DFT results

Ta$_{3}$WRu$_{2}$ intermetallic, (101)-oriented slab, ~9 Å slab cut parallel to {310} of the cubic parent structure, with Pt occupying the outermost Ru sites
functional: optB88-vdW
vacuum work function: 4.86 eV

Zr2TaSe5Te (P1), neutral Se vacancy (site 4 of 5), 36-atom cell, from the pure elements
functional: MACE-MPA-0 (machine-learned potential)
remark: doubtful: it includes the strain energy of another functional's geometry
defect formation enthalpy ΔH$_{f}$: 2.44 eV

In$_{3}$Ga$_{3}$As$_{2}$Sb$_{4}$ (Cm), neutral In antisite on the Sb site (InSb) (next to 4 In), 36-atom supercell, elemental reference states
functional: r2SCAN meta-GGA
remark: doubtful
defect formation enthalpy ΔH$_{f}$: 1.39 eV

SnHgS2 (P-3m1)
functional: r2SCAN meta-GGA
computed smallest direct gap: 0.755 eV

Ni$_{2}$Cu$_{5}$Al intermetallic (Pbam), neutral missing Cu atom (VCu) (site 3 of 3), 32-atom supercell, elemental reference states
functional: HSE06 hybrid DFT
remark: doubtful: it includes the strain energy of another functional's geometry
defect formation enthalpy ΔH$_{f}$: 1.11 eV

SrCaZn2Sn2 (C2/m)
functional: DFT (PBEsol)
V/N: 25.1 Å3/atom

SrRhZnIn (R3m), neutral In-on-Zn antisite, 32-atom cell
functional: DFT (PBEsol)
remark: doubtful: the average over energy may be far from the value at the Fermi level itself, and can even change the other way
density of states N(E) averaged over approximately E$_{F}$ ± 0.4 eV: 0.560 states/eV per atom

CoPt5Ni4 (P4/mmm)
functional: DFT (PBEsol)
V/N: 12.9 Å3/atom

V2Mn3CoSi2 (R3m), (11-20) surface, 5.9 Å film
functional: r2SCAN meta-GGA
remark: doubtful
density of states N(E) averaged over approximately E$_{F}$ ± 0.2 eV: 0.551 states/eV per atom
spin polarization near the Fermi level: -36.88 %
maximum atom-resolved spin moment: 3.257 μB

AgHg$_{2}$InSe$_{4}$ (silver mercury indium selenide) (I-42m), neutral missing In atom (VIn), 32-atom supercell, elemental reference states
functional: HSE06 hybrid DFT
remark: doubtful: it includes the strain energy of another functional's geometry
defect formation enthalpy ΔH$_{f}$: 4.59 eV

Ba$_{3}$In$_{2}$O$_{5}$Se (P4/mmm), Bi atom occupying a Se lattice site (BiSe), 1-in-4 replacement
functional: DFT-LDA
remark: doubtful
net magnetic moment of the simulation cell (spin only): 0.228 μB

Na2Li2RuO4 (C2/m), Ni substituting for Li, 1 in 6
functional: HSE06 hybrid DFT
remark: not the ground state
computed largest energy gap near the Fermi level: 0.931 eV
computed highest occupied to lowest unoccupied eigenvalue gap: 0.470 eV
net magnetic moment of the simulation cell (spin only): 7 μB
maximum atom-resolved spin moment: 1.567 μB